DFT results

Compound & Symmetry & System & Functional & Remark & Result & expt. \\
\hline
Pd$_2$Cu$_2$InSn & I4mm, no. 107 & (100) surface plane, 3.8-Å-thick slab & DFT (PBEsol) & - & N(E) within ~0.2 eV of E$_F$ 0.442 states/eV per atom & - \\
YCuSb$_2$ & P4/nmm, no. 129 & (100) surface plane, 10.6-Å-thick slab & rev-vdW-DF2 & - & N(E) within ~0.2 eV of E$_F$ 0.363 states/eV per atom & - \\
Sc$_4$Ni$_2$ZnGa & R$\bar{3}$m, no. 166 & - & HSE06 hybrid DFT & - & N(E) within ~0.2 eV of E$_F$ 0.510 states/eV per atom & - \\
Ta$_8$Au & I4/mmm, no. 139 & (110) surface plane, 13.6-Å-thick slab & DFT (PBEsol) & - & N(E) within ~0.2 eV of E$_F$ 0.960 states/eV per atom & - \\
Ta$_3$W$_3$Mo$_2$ & Immm, no. 71 & - & vdW-DF3-opt2 & - & N(E) within ~0.2 eV of E$_F$ 0.470 states/eV per atom & - \\
Ni$_7$Al & I4/mmm, no. 139 & (100) surface plane, 8.7-Å-thick slab & HSE06 hybrid DFT & doubtful: the cells may be in different spin or electronic states, so their differences needn't come from the stated change & N(E) within ~0.2 eV of E$_F$ 0.207 states/eV per atom; DOS spin polarization near E$_F$ 28.34 %; largest single-site spin moment (m$_{max}$) 1.068 μB & - \\
La$_3$RhAg$_2$In$_3$ & P$\bar{6}$2m, no. 189 & (10$\bar{1}$0) surface plane, 19.5-Å-thick slab & DFT (PBEsol) & - & N(E) within ~0.2 eV of E$_F$ 0.896 states/eV per atom & - \\
Au$_5$Cu & - & film with its surfaces parallel to the (010) planes, approximately 8 Å in thickness, {11-20}-oriented in the parent hexagonal frame, palladium in place of the outermost gold & vdW-DF-cx & - & N(E) within ~0.2 eV of E$_F$ 0.416 states/eV per atom & - \\
HfVGa & P4/nmm, no. 129 & (100) surface plane, 9.2-Å-thick slab & HSE06 hybrid DFT & - & N(E) within ~0.2 eV of E$_F$ 0.664 states/eV per atom & - \\
iridium diboride & Pmmn, no. 59 & (100) surface plane, 7.8-Å-thick slab & WC & - & N(E) within ~0.2 eV of E$_F$ 0.236 states/eV per atom & - \\
Zr$_2$ZnIn & P4/mmm, no. 123 & (110) surface plane, 8.6-Å-thick slab & r²SCAN+D3(BJ) & - & N(E) within ~0.2 eV of E$_F$ 0.931 states/eV per atom & - \\
Ca$_3$Zn$_4$ & Immm, no. 71 & - & r²SCAN+rVV10 & - & N(E) within ~0.2 eV of E$_F$ 0.700 states/eV per atom & - \\
PdAu$_4$In & C2/m, no. 12 & - & MVS & - & N(E) within ~0.2 eV of E$_F$ 0.285 states/eV per atom & - \\
L12 MnPd$_3$ & Pm$\bar{3}$m, no. 221 & - & HSE06 hybrid DFT & - & N(E) within ~0.2 eV of E$_F$ 0.503 states/eV per atom; DOS spin polarization near E$_F$ -58.55 %; largest single-site spin moment (m$_{max}$) 4.395 μB & MnPd3 (tetragonal, I4/mmm): ordered moment = 4.1 μB (for Mn, 77 K) \\
Sc$_6$Ge$_2$PTe$_3$ & C2/m, no. 12 & (010) surface plane, 5.9-Å-thick slab & DFT (PBEsol) & - & N(E) within ~0.2 eV of E$_F$ 0.967 states/eV per atom & - \\
Y$_4$Ag & I4/mmm, no. 139 & (101) surface plane, 6.9-Å-thick slab & DFT (PBEsol) & - & N(E) within ~0.2 eV of E$_F$ 1.688 states/eV per atom & - \\
RhPd$_4$Ni$_4$ & I4/mmm, no. 139 & (110) surface plane, 5.6-Å-thick slab & DFT (PBEsol) & - & N(E) within ~0.2 eV of E$_F$ 1.517 states/eV per atom; DOS spin polarization near E$_F$ -57.54 %; largest single-site spin moment (m$_{max}$) 0.875 μB & - \\
NbW$_4$ & C2/m, no. 12 & (110) surface plane, 8.5-Å-thick slab & DFT (PBEsol) & - & N(E) within ~0.2 eV of E$_F$ 0.803 states/eV per atom & - \\
GdCr$_2$Si$_2$ & I4/mmm, no. 139 & (100) surface plane, 3.8-Å-thick slab & r2SCAN meta-GGA & - & N(E) within ~0.2 eV of E$_F$ 0.488 states/eV per atom; largest single-site spin moment (m$_{max}$) 6.933 μB & - \\
Mn4AlSnC2 & P-6m2 & - & HISS & not the ground state & N(E) within ~0.2 eV of E$_F$ 0.277 states/eV per atom; DOS spin polarization near E$_F$ 16.40 %; largest single-site spin moment (m$_{max}$) 3.181 μB & - \\
CaYPt2 & P4/mmm & (110) surface, 12.2 Å film & HISS+SOC & doubtful & N(E) within ~0.2 eV of E$_F$ 0.420 states/eV per atom & - \\
BaRhIn2 & Cmcm & (001) surface, 8.0 Å film & r2SCAN meta-GGA & - & N(E) within ~0.2 eV of E$_F$ 0.569 states/eV per atom & - \\
HfTiSi & P$\bar{6}$2m, no. 189 & (10$\bar{1}$0) surface plane, 6.0-Å-thick slab & r2SCAN meta-GGA & - & N(E) within ~0.2 eV of E$_F$ 1.303 states/eV per atom & - \\
CaNiSb$_2$ & P4/nmm, no. 129 & (100) surface plane, 6.5-Å-thick slab & HISS & - & N(E) within ~0.2 eV of E$_F$ 0.496 states/eV per atom & - \\
ordered Ta$_{0.8}$Nb$_{0.2}$C & - & film with its surfaces parallel to the (001) planes, ~9 Å thick, outermost Ta replaced by Hf & BEEF-vdW & - & N(E) within ~0.2 eV of E$_F$ 0.192 states/eV per atom & - \\
ScPtAgIn & F$\bar{4}$3m, no. 216 & (110) surface plane, 11.6-Å-thick slab & DFT (PBEsol) & doubtful & N(E) within ~0.2 eV of E$_F$ 0.506 states/eV per atom & - \\
Heusler Ni$_2$MnSn & Fm$\bar{3}$m, no. 225 & (110) surface plane, 8.4-Å-thick slab & DFT (PBEsol) & - & N(E) within ~0.2 eV of E$_F$ 0.626 states/eV per atom; DOS spin polarization near E$_F$ -31.23 %; largest single-site spin moment (m$_{max}$) 3.783 μB & - \\
Pd$_8$Au$_2$Te & C2/m, no. 12 & (110) surface plane, 7.8-Å-thick slab & HSE06 hybrid DFT & - & N(E) within ~0.2 eV of E$_F$ 0.396 states/eV per atom & - \\
YZn$_3$ & - & film with its surfaces parallel to the (001) planes, approximately 10 Å thick & DFT (PBEsol) & - & N(E) within ~0.2 eV of E$_F$ 0.685 states/eV per atom & - \\
Ir$_3$Zn$_7$ & C2/m, no. 12 & (100) surface plane, 6.7-Å-thick slab & r2SCAN meta-GGA & - & N(E) within ~0.2 eV of E$_F$ 0.327 states/eV per atom & - \\
Ag5Al3 & - & (100) film, about 9 Å thick ({103} on the underlying tetragonal axes), with Pd for the outermost Ag & HSE06 hybrid DFT & doubtful & N(E) within ~0.2 eV of E$_F$ 0.282 states/eV per atom & - \\
Ag$_2$NiGaF$_8$ & Cmmm, no. 65 & (010) surface plane, 7.4-Å-thick slab & r2SCAN meta-GGA & - & N(E) within ~0.2 eV of E$_F$ 0.290 states/eV per atom; DOS spin polarization near E$_F$ 83.10 %; largest single-site spin moment (m$_{max}$) 1.527 μB & - \\